Computed values

r2SCAN run on tetragonal HfZr6In [P4/mmm, tetragonal], neutral Zr-site vacancy (next to 4 In and 8 Zr), 32-atom host supercell finished: mean radial shift ⟨Δr⟩ of the defect's first neighbours (negative if inward) = -0.015 angstrom, greatest distance moved by any host atom = 0.028 angstrom
r2SCAN run on keutschite (AgCu2AsS4), neutral S antisite on the As site, 40-atom host supercell finished: mean radial shift ⟨Δr⟩ of the defect's first neighbours (negative if inward) = 0.043 angstrom, greatest distance moved by any host atom = 0.104 angstrom
r2SCAN run on tetragonal TaV2Mn3 [P4/mmm, tetragonal], neutral vanadium antisite on the Mn site (next to 6 Mn and 8 V), 24-atom host supercell finished: mean radial shift ⟨Δr⟩ of the defect's first neighbours (negative if inward) = 0.013 angstrom, greatest distance moved by any host atom = 0.019 angstrom
r2SCAN run on RaHfO3 [Pm-3m], neutral Ra vacancy, 35-atom cell finished: mean radial shift ⟨Δr⟩ of the defect's first neighbours (negative if inward) = 0.072 angstrom, greatest distance moved by any host atom = 0.077 angstrom
r2SCAN run on L13 Pt3Cu, neutral Cu-site vacancy, 32-atom host supercell finished: mean radial shift ⟨Δr⟩ of the defect's first neighbours (negative if inward) = -0.021 angstrom, greatest distance moved by any host atom = 0.027 angstrom
r2SCAN run on InGa2PAs2 [Cm], neutral Ga vacancy (next to 2 As and 2 P), 36-atom cell finished: mean radial shift ⟨Δr⟩ of the defect's first neighbours (negative if inward) = -0.144 angstrom, greatest distance moved by any host atom = 0.325 angstrom
HSE06 run on monoclinic Sr2H3B5O11 [C2, monoclinic], neutral H-site vacancy (1-fold site), 42-atom host supercell finished: mean radial shift ⟨Δr⟩ of the defect's first neighbours (negative if inward) = 0.220 angstrom, greatest distance moved by any host atom = 0.360 angstrom
PBEsol run on monoclinic GdBiO3 [Cm, monoclinic], neutral O-site vacancy (site 2 of 4), 30-atom host supercell finished: mean radial shift ⟨Δr⟩ of the defect's first neighbours (negative if inward) = 0.040 angstrom, greatest distance moved by any host atom = 0.227 angstrom
r2SCAN run on tetragonal Ti2Ni9Sb [P4/mmm, tetragonal], neutral Ni-site vacancy (site 2 of 4), 48-atom host supercell finished: mean radial shift ⟨Δr⟩ of the defect's first neighbours (negative if inward) = -0.021 angstrom, greatest distance moved by any host atom = 0.088 angstrom
HSE06 run on Rb2Ag2ZrSe2Te2 [C2], neutral Se vacancy, 36-atom cell finished: mean radial shift ⟨Δr⟩ of the defect's first neighbours (negative if inward) = -0.413 angstrom, greatest distance moved by any host atom = 1.409 angstrom
r2SCAN run on CaLaNi4In2 [Pmm2], neutral La-on-In antisite (site 1 of 2), 32-atom cell finished: mean radial shift ⟨Δr⟩ of the defect's first neighbours (negative if inward) = 0.125 angstrom, greatest distance moved by any host atom = 0.213 angstrom
HSE06 run on tetragonal ordered Sr0.5Ca0.5CrO4 [I-4m2, tetragonal], neutral O-site vacancy (site 2 of 2), 36-atom host supercell finished: mean radial shift ⟨Δr⟩ of the defect's first neighbours (negative if inward) = 0.370 angstrom, greatest distance moved by any host atom = 0.392 angstrom
r2SCAN run on hexagonal SrNb6Sn6 [P6/mmm, hexagonal], neutral Nb-site vacancy, 26-atom host supercell finished: mean radial shift ⟨Δr⟩ of the defect's first neighbours (negative if inward) = -0.020 angstrom, greatest distance moved by any host atom = 0.118 angstrom
r2SCAN run on tetragonal Y2RuNi3Ga4 [P-4m2, tetragonal], neutral Ni-site vacancy (4-fold site), 30-atom host supercell finished: mean radial shift ⟨Δr⟩ of the defect's first neighbours (negative if inward) = -0.089 angstrom, greatest distance moved by any host atom = 0.226 angstrom
r2SCAN run on rhombohedral Na2ScAgF6 [R3, rhombohedral], neutral Na-site vacancy (site 2 of 2), 30-atom host supercell finished: mean radial shift ⟨Δr⟩ of the defect's first neighbours (negative if inward) = 0.196 angstrom, greatest distance moved by any host atom = 0.483 angstrom
r2SCAN run on orthorhombic SrZrCu10 [Pmmm, orthorhombic], neutral Cu-site vacancy (site 2 of 5), 24-atom host supercell finished: mean radial shift ⟨Δr⟩ of the defect's first neighbours (negative if inward) = 0.039 angstrom, greatest distance moved by any host atom = 0.055 angstrom
r2SCAN run on orthorhombic Ba4Ni [Fdd2, orthorhombic], neutral Ba-site vacancy (14-fold site), 30-atom host supercell finished: mean radial shift ⟨Δr⟩ of the defect's first neighbours (negative if inward) = 0.301 angstrom, greatest distance moved by any host atom = 0.311 angstrom
r2SCAN run on hexagonal Ti4GaC2S [P-6m2, hexagonal], neutral S antisite on the C site, 32-atom host supercell finished: mean radial shift ⟨Δr⟩ of the defect's first neighbours (negative if inward) = 0.149 angstrom, greatest distance moved by any host atom = 0.165 angstrom
r2SCAN run on rhombohedral ordered Hf0.2Zr0.2Ti0.6N [R3m, rhombohedral], neutral Ti antisite on the Hf site, 40-atom host supercell finished: mean radial shift ⟨Δr⟩ of the defect's first neighbours (negative if inward) = -0.031 angstrom, greatest distance moved by any host atom = 0.049 angstrom
r2SCAN run on cubic Au4GeSb3 [Pm-3m, cubic], neutral Ge antisite on the Au site (next to 6 Sb), 32-atom host supercell (remark: doubtful: the k-mesh, or the interpolation on it, may be too coarse) finished: mean radial shift ⟨Δr⟩ of the defect's first neighbours (negative if inward) = 0.026 angstrom, greatest distance moved by any host atom = 0.026 angstrom
r2SCAN run on tetragonal Co2AgCu [I4/mmm, tetragonal], neutral Ag-site vacancy, 36-atom host supercell finished: mean radial shift ⟨Δr⟩ of the defect's first neighbours (negative if inward) = -0.105 angstrom, greatest distance moved by any host atom = 0.281 angstrom
r2SCAN run on triclinic ZnIn2VO6 [P1, triclinic], neutral In-site vacancy (site 1 of 2), 30-atom host supercell finished: mean radial shift ⟨Δr⟩ of the defect's first neighbours (negative if inward) = 0.103 angstrom, greatest distance moved by any host atom = 0.438 angstrom
r2SCAN run on orthorhombic ordered Ga0.4Al0.6P0.2As0.8 [Imm2, orthorhombic], neutral Al antisite on the Ga site (next to 4 As), 30-atom host supercell finished: mean radial shift ⟨Δr⟩ of the defect's first neighbours (negative if inward) = -0.001 angstrom, greatest distance moved by any host atom = 0.003 angstrom
r2SCAN run on rhombohedral Pb7S5Se2 [R-3m, rhombohedral], neutral Se-site vacancy, 42-atom host supercell finished: mean radial shift ⟨Δr⟩ of the defect's first neighbours (negative if inward) = -0.132 angstrom, greatest distance moved by any host atom = 0.283 angstrom
PBEsol run on orthorhombic ordered AlP0.75As0.125Sb0.125 [Amm2, orthorhombic], neutral Al-site vacancy (next to 4 P), 32-atom host supercell finished: mean radial shift ⟨Δr⟩ of the defect's first neighbours (negative if inward) = -0.080 angstrom, greatest distance moved by any host atom = 0.122 angstrom
r2SCAN+rVV10 run on trigonal NbW3Se4Te4 [P3m1, trigonal], neutral W antisite on the Se site (site 2 of 4), 36-atom host supercell finished: mean radial shift ⟨Δr⟩ of the defect's first neighbours (negative if inward) = -0.185 angstrom, greatest distance moved by any host atom = 0.188 angstrom
r2SCAN run on K2TeBr4I2 [I4/m], neutral I-on-Te antisite, 36-atom cell finished: mean radial shift ⟨Δr⟩ of the defect's first neighbours (negative if inward) = 0.085 angstrom, greatest distance moved by any host atom = 0.330 angstrom
r2SCAN run on In4GaAl2As7 [R3m], neutral Ga-on-In antisite (site 4 of 4), 42-atom cell finished: mean radial shift ⟨Δr⟩ of the defect's first neighbours (negative if inward) = -0.142 angstrom, greatest distance moved by any host atom = 0.169 angstrom
r2SCAN run on LaRhIn [P31m], neutral Rh-on-In antisite, 27-atom cell finished: mean radial shift ⟨Δr⟩ of the defect's first neighbours (negative if inward) = -0.051 angstrom, greatest distance moved by any host atom = 0.185 angstrom
r2SCAN run on pyrope garnet Mg3Al2Si3O12, neutral Al antisite on the Si site, 80-atom host supercell finished: mean radial shift ⟨Δr⟩ of the defect's first neighbours (negative if inward) = 0.115 angstrom, greatest distance moved by any host atom = 0.141 angstrom
r2SCAN run on HfZr4C5 [C2/m], neutral C vacancy (site 3 of 3), 30-atom cell finished: mean radial shift ⟨Δr⟩ of the defect's first neighbours (negative if inward) = 0.113 angstrom, greatest distance moved by any host atom = 0.115 angstrom
PBEsol run on trigonal VMo2CrN4 [P3m1, trigonal], neutral vanadium-site vacancy, 32-atom host supercell finished: mean radial shift ⟨Δr⟩ of the defect's first neighbours (negative if inward) = 0.077 angstrom, greatest distance moved by any host atom = 0.200 angstrom